Simulation summary

the HfSi(210) surface reaction HCN* → CH* + N* (Si-terminated slab, cell edges b < c < a) was studied in optB88-vdW//rev-vdW-DF2 (remark: not checked against measurements), where its reaction energy with each species adsorbed separately equals -0.98 eV. The reaction Si-C + HF → Si-F + H-C of one molecule with one Si-C bond in hydrogenated amorphous silicon carbon nitride (SiCN:H) with 39 at.% H (model composition Si36N22C28H54) (local environment of one typical 1.85 Å bond: 1 H, 1 N and 2 C around the attacked Si, 1 H and 3 Si around the departing C, with angles of 106°, 110° and 116° to the bond at the latter) was studied in r2SCAN+rVV10 (remark: not checked against measurements; the glass is a bond-switching model), where its pre-reactive complex energy relative to the separated reactants (free molecule and empty glass) equals -0.70 eV. Within DD-PBE0 on HSE06 geometries, the B_{Si}-Ga_{Si} complex in alpha-quartz O2Si (charge -1, spin 1/2, about C1 symmetry, nucleus: B with 4 O at 1.43 to 1.53 Å, part of the defect, 1.53 Å from the atom with the most spin) is found to have a ¹¹B Fermi contact term A_iso of -18.0 MHz, an A_dip(¹¹B) (A∥ = A_iso + 2A_dip) of 3.63 MHz, a nuclear quadrupole coupling constant of ¹¹B of 1.10 MHz and an integrated spin magnetization in the atom's Voronoi volume of -0.014 electrons. Within r2SCAN+rVV10 on rev-vdW-DF2 geometries, an ordered monolayer of the carboxylic acid C13H23F3O2 (R-COOH → RCOO* + ½ H2, R = 12,12,12-trifluorododecyl) on bare Cu(111) (3.04 molecules per nm², 1 per cell) (remark: not checked against measurements) is found to have a reaction energy per molecule relative to the uncoated surface and gas-phase molecules (negative = favorable) of -1.75 eV and a work function of the surface without the monolayer of 4.94 eV. gaseous AlMe2(OiPr) (name: isopropoxodimethylaluminium (DMAI)) was studied in CCSD(T)//ωB97X-D3(BJ) (remark: not checked against measurements; the ion is at best metastable), where its adiabatic EA equals -0.02 eV and its negative-ion vertical detachment energy equals 0.76 eV. An inhibitor layer of methanesulfonic acid (bound by MeSO3H → CH3SO3* + ½ H2) on TiN(100) (clean surface) (simulation cell cross-section 1.78 nm²) was studied in RPBE//r2SCAN+rVV10 (remark: r2SCAN+rVV10 missed its lab check on layers' densities and losses), where its saturation uptake per unit area, until sites run out or further molecules gain over 2.0 eV less than the first equals 5.6 molecules per nm². Within DFT-r2SCAN, an In atom (with a share of the trapped electrons; neighbours O at 2.12, 2.13 and 2.28 Å; nearest metal Zn at 2.59 Å; 2.67 Å from the defect) at interstitial H (charge -1; as a hydroxyl; nearest metals In at 2.6 Å, Zn at 2.6 Å, In at 2.7 Å, Zn at 2.7 Å and In at 2.8 Å) in amorphous In-Ga-Zn oxide (In:Ga:Zn = 5:1:6) (remark: not checked against measurements; a learned potential made the glass; the structure isn't a minimum in HSE06; it may ionize in a larger cell; metals trap two of the electrons, and in HSE06 such forms are almost never as stable as charge +1; without the cell's charged background, about 0.2 eV higher per unit of positive charge; with the core hole its sign may differ) is found to have an In 1s BE shift (initial state only) vs. mean In BE of the defect-free film of 0.19 eV and an In 1s BE shift (initial state only, same atom, defective minus pristine) of 0.16 eV. Within DFT-HSE06, LuAu3Al7 intermetallic [R-3c, rhombohedral] (r2SCAN-relaxed structure) is found to have an average carrier speed at the Fermi level of 7.99 ×10⁵ m/s. Within r2SCAN on HSE06 geometries, the Va_{N}-H_{i} complex in h-BN (at the measured lattice, charge +1, spin 1/2, about Cs symmetry, nucleus: H with 1 B at 1.22 Å, part of the defect, 2.07 Å from the atom with the most spin) (remark: this charge is never the stable one) is found to have a ¹H isotropic hyperfine coupling constant of 173 MHz, a ¹H anisotropic hyperfine constant b (A∥ = a + 2b) of 13.7 MHz and an integrated spin magnetization in the atom's Voronoi volume of 0.123 electrons. A C atom (bonded to H and 2 C, and to Ir of the surface; one of 4 alike) of intact adsorbed benzotriazole on clean (111) surface of iridium (adsorption density 0.98 nm⁻²) was studied in r2SCAN+rVV10, where its interatomic distance between bonded C and H atoms equals 1.09 angstrom, its lower end of the C–C bond-length range equals 1.43 angstrom, its length of the longest carbon–carbon bond equals 1.49 angstrom, its bond length between adsorbate C and surface Ir equals 2.19 angstrom and its height relative to the topmost heavy atom of the surface before adsorption equals 2.2 angstrom. The point defect Va_{Ca} in calcium silicide (CaSi2) [R-3m, rhombohedral] was studied in r2SCAN + transition-state theory with r2SCAN vibrations (remark: this method missed its lab check on diffusion in compounds; a lower path may exist), where its log10 of the defect diffusion coefficient along the c axis in cm²/s at 300 °C equals -46.0. An O atom (bonded to 3 In; 2.67 Å from the defect) at interstitial H (charge +1; as a hydroxyl; nearest metals Zn at 2.4 Å, Zn at 2.6 Å, In at 2.6 Å, In at 2.8 Å and In at 3.0 Å) in amorphous indium zinc oxide with an atomic In:Zn ratio of 1:1 was studied in DFT-r2SCAN (remark: not checked against measurements; a learned potential made the glass; without the cell's charged background, about 0.2 eV higher per unit of positive charge; with the core hole its sign may differ), where its O 1s BE shift (initial state only) vs. mean O BE of the defect-free film equals -0.34 eV and its O 1s BE shift (initial state only, same atom, defective minus pristine) equals 0.10 eV.